barium aluminum niobate in P4/mmm by DFT-r2SCAN (remark: doubtful) => harmonic average of the effective mass of holes over crystal directions 1.537 m₀